transition-state theory on optB88-vdW//r2SCAN+rVV10 gives the reaction Ru(EtCp)2 → C14H17Ru* + H* (by C-H scission; Ru(EtCp)2 = bis(ethylcyclopentadienyl)ruthenium) at a full inhibitor layer of pivalic acid (bound by tBuCOOH → C5H9O2* + ½ H2; 3.8 per nm²) on bare ruthenium(0001) (at a gas pressure of 10 Pa, in a 1.57 nm² simulation cell) (remark: not checked against measurements; an unconfirmed saddle; assumes that the H is carried off; the inhibitors move aside, over an unknown barrier; with estimated vibrations) a log10 of the net rate per site in s⁻¹ at 150 °C, ignoring competing reactions of -4.6, a log10 of the net rate per site in s⁻¹ at 250 °C, ignoring competing reactions of -4.1 and a log10 of the net rate per site in s⁻¹ at 350 °C, ignoring competing reactions of -3.6.

HSE06 on r2SCAN geometries gives a Zn atom (bonded to 5 O; 3.64 Å from the defect) at interstitial H (charge -1; as H on metal; nearest metals Ga at 1.7 Å, Ga at 1.8 Å, In at 2.7 Å, Zn at 3.0 Å and Ga at 3.3 Å) in amorphous In-Ga-Zn oxide (In:Ga:Zn = 2:1:2) (remark: such values missed their lab check; a learned potential made the glass; usually not the lowest form at this charge) a ⁶⁷Zn quadrupolar coupling constant C_Q of -16.4 MHz.

DFT-LDA predicts that rutile TiO$_{2}$ with 2 Sc_Ti and 1 V_O per 8-f.u. cell (lowest in energy of the configurations sampled, (110) film fully strained on MoO$_{2}$, Cm structure, undistorted rutile axes a ≤ b, monodomain at 0 K with strain held fixed) (remark: the same calculation in r2SCAN+rVV10 missed its lab check; for one orientation of the dopants; undoped rutile TiO2 comes out much too soft) has an effective dielectric constant perpendicular to the film plane over a ±1 MV/cm field range of 10.6, a field-induced polarization perpendicular to the film at 1 MV/cm, for the stiffer field polarity of 0.85 μC/cm² and a dielectric energy storage density under 1 MV/cm perpendicular to the film for the stiffer field sign of 0.43 J/cm³.

PBE0-D3(BJ)/SMD//B3LYP-D4 predicts that the silicon nitride wet-etch step in which aqueous HF with H$_{3}$PO$_{4}$ breaks the Si-N bond of the model cluster Si(NH$_{2}$)$_{3}$-NHSiH$_{3}$ (associative reaction path, 1 M etchant as a preformed complex, 3 added explicit waters) (remark: this method missed its lab check; probably overstates the barrier, as another protonated group would leave first; ωB97M-V's Si-N barriers are far below those from measured etch rates) has an activation free energy at 25 °C (largest rise from the reactants or any earlier minimum, on or off the pathway) of 94.1 kJ mol⁻¹ and a log₁₀(k$_{TST}$/s⁻¹) per bond (25 °C, [preassociated etchant] = 1 M) of -3.7.

r2SCAN+rVV10 predicts that the reaction Si-O + H2 → Si-H + H-O of one molecule with one Si-O bond in amorphous SiO2 (at one 1.62 Å bond picked for a low transition state, with the attacked Si bonded to 4 O, and the leaving O to 2 Si at an angle of 132° to the bond) (remark: not checked against measurements; a learned potential made the glass) has a relative energy ΔE of the reactant complex (free gas + empty glass = 0) of -0.11 eV.

rev-vdW-DF2//r2SCAN+rVV10 predicts that the reaction HBr(g) → HBr(surface, split or whole) on HBr-treated ZnO(10-10) (wurtzite, bare before treatment, 0.7 molecules adsorbed per nm²) (periodic surface cell, 1.34 nm² in area) (remark: not checked against measurements) has a coverage-averaged reaction energy, 0 → this coverage of -2.18 eV.

PBEsol ΔSCF on r2SCAN+rVV10 geometries gives a Cl atom (bonded to Zr) of intact adsorbed ZrCl4 on amorphous HfO$_{2}$ bearing 6.7 OH groups per square nanometer (0.84 nm⁻² coverage) (remark: not checked against measurements; one small patch, and a learned potential made the glass; a bond of the surface opens) a Cl 2p3/2 XPS chemical shift referenced to the Cl atom bonded to Zr in the free ZrCl$_{4}$ molecule of -3.03 eV.

r2SCAN meta-GGA predicts that an In atom (bonded to 6 O; 2.64 Å from the defect) at an O vacancy (charge 0; the missing O was bonded to 4 In; nearest metals In at 1.7 Å, In at 2.2 Å, In at 2.3 Å, In at 2.6 Å and Zn at 3.1 Å) in In-Zn-O in the amorphous phase (In:Zn at. ratio 1:1) (remark: not checked against measurements; a learned potential made the glass; includes a lasting rearrangement of the glass; with the core hole its sign may differ) has an initial-state In 1s core-level binding energy shift relative to the In average in the defect-free film of -0.08 eV and an initial-state In 1s core-level binding energy shift relative to the same atom in the defect-free structure of -0.04 eV.

DLPNO-CCSD(T)/CBS//B3LYP-D4 plus ωB97M-V/SMD solvation predicts that the Si-N cleavage reaction in silicon nitride wet etching by aqueous OH⁻ (model cluster Si(OH)$_{3}$-NH$_{2}$) (no further explicit waters, etchant at 1 mol/L, associative path) (remark: this method missed its lab check; the change with temperature is unreliable; with so few waters the separated reactants lie too high, so the etchant seems too reactive; ωB97M-V's Si-N barriers are far below those from measured etch rates) has a log10 of the reaction rate per bond in 1/s from the Eyring equation at 80 °C with 1 M etchant of -0.8.

PBE0-D3(BJ)/SMD//B3LYP-D4 predicts that the Ge-H cleavage reaction between F⁻(aq) and the Ge(SiH$_{3}$)$_{2}$(OH)-H cluster model of SiGe (associative pathway, 3 additional explicit waters, etchant concentration 1 mol/L) (remark: this method missed its lab check; no saddle was found, so a constrained structure stands in for it) has an activation free energy from the separated reactants to the first transition state (Ge–F bond formation) at 25 °C of 65.0 kJ mol⁻¹.

rev-vdW-DF2 gives SiClCH2CHCH2* → CH2CHCH2* + SiCl* over the Si-terminated (011) facet of IrSi (b < a < c) (remark: not checked against measurements) a reaction energy with each species adsorbed separately of 0.22 eV.

r2SCAN+rVV10 predicts that the etch step (*Ge)2(*GeH)GeF + HF(g) + H2O(g) → (*Ge)(*GeH)GeF2 + *GeH + H2O(g) (HF breaking the Ge-Ge back bond, with H2O as the proton's relay) on Ge(100)-(2×1), with one H on each dimer atom (1.28 nm² cell) has a Ge-F distance at the transition state (a bond that the reaction forms) of 1.82 Å, a O-H distance at the transition state (a bond that the reaction forms) of 1.00 Å, a Ge-H distance at the transition state (a bond that the reaction forms) of 1.82 Å, a scissile F–H bond length in the transition structure of 1.55 Å, a scissile O–H bond length in the transition structure of 1.24 Å and a TS bond distance of the Ge–Ge bond cleaved in the reaction of 3.21 Å.

r2SCAN meta-GGA predicts that interstitial H in wurtzite AlN (P63mc) (net spin 0 μB at charge +1 and 1 μB at charge 0, in a metastable form at charge 0) (remark: one charge is never the lowest (negative U); such values missed their lab check) has a structural relaxation energy of the q = +1 state from the atomic positions of the q = 0 state of 1.83 eV, a Huang–Rhys S of the final charge state +1 after a vertical transition at the geometry of charge state 0 of 32, an effective phonon energy ħΩ in charge state +1, along the +1/0 configuration coordinate of 53 meV, an effective phonon energy ħΩ in charge state 0, along the +1/0 configuration coordinate of 39 meV and an emission FWHM at 0 K for hole capture in charge state 0 of 0.70 eV.

rev-vdW-DF2 gives an ordered monolayer of the carboxylic acid C13H26O2 (R-COOH → RCOO* + ½ H2, R = dodecyl) on (100) face of bare copper (surface density 5.26 molecules per nm², 2 in each cell) (remark: not checked against measurements) a grafting energy per molecule from the vapour onto the ungrafted surface (favourable when negative) of -1.87 eV, a grafting energy per unit area from the vapour onto the ungrafted surface (negative = favourable) of -9.8 eV/nm² and a work function of the bare surface of 4.82 eV.

scalar-relativistic r2SCAN predicts that a single gas-phase pair of neutral Ni and Tl atoms (lowest of the calculated electronic states) has a HOMO energy at 1.4 Å of -3.60 eV, a HOMO energy at 1.5 Å of -3.83 eV, a HOMO energy at 1.6 Å of -4.02 eV, a HOMO energy at 1.8 Å of -3.99 eV, a HOMO energy at 2 Å of -4.36 eV and a HOMO energy at 2.2 Å of -4.47 eV.

r2SCAN+rVV10 predicts that hexafluorobutadiene adsorbed on β-Si3N4(0001) with 6.0 F and 6.0 NH per nm² (undissociated, 0.67 molecules/nm²) has a shortest adsorbate-surface F(ads)···H(surf) contact (non-bonded) of 2.35 Å and a largest change in carbon-fluorine bond length on adsorption of 0.017 Å.

r2SCAN meta-GGA predicts that As substituting for Si at the Σ19 (331)[1-10] symmetric tilt grain boundary in diamond-cubic Si (substituting for Si 3.8 Å from the boundary plane, charge 0, one solute atom per 0.97 nm²) (remark: not checked against measurements; a carrier is delocalized, so it depends on the cell's size) has an E$_{seg}$ relative to a substitutional site in bulk Si (negative if bound) of -0.07 eV.

LAK on r2SCAN geometries gives an In atom (neighbours O at 2.01, 2.07, 2.07 and 2.25 Å; nearest metal Zn at 3.16 Å; 2.31 Å from the defect) at an O vacancy (charge +1; the missing O was bonded to 1 In, 1 Ga and 1 Zn; nearest metals Ga at 1.6 Å, In at 2.3 Å, Zn at 2.6 Å, Ga at 3.4 Å and Zn at 3.5 Å) in amorphous 2:1:1 indium-gallium-zinc oxide (remark: not checked against measurements; a learned potential made the glass; the isotropic part lacks core polarization; this form is never the stable one in HSE06) a ¹¹⁵In isotropic hyperfine coupling constant of 158 MHz, a weakest principal hyperfine coupling to the indium-115 nucleus of 125 MHz, an intermediate-magnitude principal value of the ¹¹⁵In hyperfine tensor of 129 MHz and a largest-magnitude principal value of the ¹¹⁵In hyperfine tensor of 221 MHz.

B2GP-PLYP-D3(BJ)//ωB97X-D3(BJ) predicts that the gas-phase dissociation YCl3(SMe2) → YCl2(SMe2) + Cl (remark: not checked against measurements) has a D_0 of 5.76 eV.

r2SCAN meta-GGA predicts that an O atom (bonded to 2 In and 2 Zn; 3.42 Å from the defect) at interstitial H (charge -1; as a hydroxyl; nearest metals Zn at 2.3 Å, Zn at 2.4 Å, Zn at 2.5 Å, In at 2.8 Å and Zn at 3.0 Å) in In-Zn-O in the amorphous phase (In:Zn at. ratio 1:2) (remark: such values missed their lab check; a learned potential made the glass; metals trap two of the electrons, and in HSE06 such forms are almost never as stable as charge +1) has a C_Q(¹⁷O) of 2.47 MHz and a quadrupole asymmetry parameter η of 0.57.

r2SCAN+rVV10 on r2SCAN geometries gives interstitial Na in amorphous Si$_{4}$O$_{5}$N$_{2}$ (net charge +1, Fermi energy at midgap, cell average over ground-state sites) (remark: not checked against measurements; a learned potential made the glass) a solution energy referenced to bulk Na of -1.59 eV and a solution energy with a gas-phase Na atom as reference of -2.72 eV.

r2SCAN meta-GGA gives diffusion of Ti-site Re via Ti vacancies in α-Ti (P6$_{3}$/mmc) (path: the lowest for long-range travel within one plane) a diffusion barrier of 0.82 eV.

HSE06 hybrid DFT predicts that As on O's site in cubic SrTiO3 (Pm-3m) (remark: the host's gap is unsure; not checked against measurements) has an E(+/3+) - E$_{VBM}$ of 2.49 eV, an E$_{CBM}$ - E(+/3+) of 0.84 eV, an E(-/+) - E$_{VBM}$ of 2.64 eV and an E$_{CBM}$ - E(-/+) of 0.69 eV.

LAK on r2SCAN geometries gives an O atom (bonded to 3 Ga; 3.87 Å from the defect) (the lower in coupling of 2 such) at an O vacancy holding two H (charge +2; as one H on metal and a hydroxyl; the missing O was bonded to 3 Ga; nearest metals Ga at 1.8 Å, Ga at 1.9 Å, Ga at 2.2 Å, Ga at 3.4 Å and Ga at 3.7 Å) in Ga-Zn-O in the amorphous phase (Ga:Zn at. ratio 5:1) (remark: such values missed their lab check; a learned potential made the glass) a C_Q(¹⁷O) of 4.97 MHz.

r2SCAN meta-GGA gives an O atom (bonded to 3 Ga; 3.28 Å from the defect) at interstitial H (charge -1; as H on metal; nearest metals Zn at 1.8 Å, In at 1.9 Å, Zn at 2.8 Å, Ga at 3.0 Å and Zn at 3.2 Å) in amorphous 1:2:1 indium-gallium-zinc oxide (remark: such values missed their lab check; a learned potential made the glass; usually not the lowest form at this charge; includes a lasting rearrangement of the glass) a C_Q(¹⁷O) of 5.25 MHz and a quadrupole asymmetry parameter η of 0.25.

r2SCAN meta-GGA gives an O atom (bonded to 1 Ga and 2 Zn; 2.92 Å from the defect) at interstitial H (charge -1; as a hydroxyl; nearest metals Zn at 2.5 Å, Zn at 2.5 Å, In at 2.6 Å, In at 2.9 Å and In at 3.0 Å) in amorphous 4:2:3 indium-gallium-zinc oxide (remark: such values missed their lab check; a learned potential made the glass; it may ionize in a larger cell; metals trap two of the electrons, and in HSE06 such forms are almost never as stable as charge +1) a C_Q(¹⁷O) of 4.67 MHz and a quadrupole asymmetry parameter η of 0.23.

r2SCAN (VASP) gives Pb on Si's site at the stacking fault (4,1) on (0001) in SiC (P63mc) (4H polytype, Zhdanov numbers counted towards the Si face, charge 0, relative to its hexagonal site in the bulk) (remark: not checked against measurements) a relative energy of the site with local cubic stacking 0.3 Å from the fault midplane on the cation-face side of 0.054 eV, a site energy at 2.2 Å from the fault center toward the anion face (cubic stacking) of 0.050 eV, an E$_{seg}$ (hexagonal stacking, 2.8 Å from the fault midplane toward the cation face) of 0.001 eV, a site energy at 4.7 Å from the fault center toward the anion face (cubic stacking) of 0.084 eV and a site energy at 9.8 Å from the fault center toward the anion face (cubic stacking) of 0.094 eV.

LAK on r2SCAN geometries predicts that a Zn atom (neighbours O at 1.86, 1.98 and 2.05 Å; nearest metal Ga at 2.76 Å; 1.9 Å from the defect) at an O vacancy (charge +1; the missing O was bonded to 2 Ga and 1 Zn; nearest metals Ga at 1.7 Å, Zn at 1.9 Å, In at 2.8 Å, Ga at 2.8 Å and In at 3.4 Å) in amorphous InGaZnO4 (remark: not checked against measurements; a learned potential made the glass; the isotropic part lacks core polarization; this form is never the stable one in HSE06) has a ⁶⁷Zn isotropic hyperfine parameter A$_{iso}$ of 108 MHz, a ⁶⁷Zn hyperfine principal value (smallest in magnitude) of 95.0 MHz, a ⁶⁷Zn hyperfine principal value (intermediate in magnitude) of 101 MHz and a ⁶⁷Zn hyperfine coupling A$_{zz}$ (largest-magnitude principal value) of 129 MHz.

r2SCAN+rVV10 gives a 3-atom Sn cluster on W(110) (lowest form found, unreacted with the surface) (remark: this method missed its lab check) an energy per atom to break the cluster up completely into isolated adatoms on the surface of 0.14 eV, a detachment energy of one atom to an isolated adatom of 0.18 eV and a cohesive energy per atom of the adsorbed cluster, including its bonding to the surface, vs. free atoms (positive = bound) of 4.83 eV.

harmonic transition-state theory on RPBE//rev-vdW-DF2 gives the splitting of surface-bound NH$_{3}$ into surface-bound NH$_{2}$ and H on the iridium (111) surface already carrying 1.9 ethylcyclopentadienyl ligands per square nanometer (slab area 1.61 × 10⁻¹⁴ cm² per cell) a log10 of the forward rate coefficient in s⁻¹ at 200 °C of -1.2, a log10 of the forward rate coefficient in s⁻¹ at 300 °C of 1.1, a log10 of the forward rate coefficient in s⁻¹ at 400 °C of 2.8 and a log10 of the reverse reaction rate per site in s⁻¹ at unit coverages and 300 °C of 3.5.

vdW-DF2 gives AlMe3 adsorbed on bare TiC(100) (coverage 0.82 per nm², intact) a shortest Al-C bond length between adsorbate and surface of 2.14 Å.

r2SCAN+rVV10 gives the reaction PH3(g) → PH2* + H* (dissociative adsorption) at the two atoms of one dimer (bare Si and bare Si) on bare Si(001)-2×1 surface with one Sn atom buried just below the reaction site (slab model with a 2.36 nm² lateral cell) (remark: not checked against measurements; the adsorbed state is at another site) an adsorption energy of the reactant before it reacts (negative values mean binding) of -1.31 eV.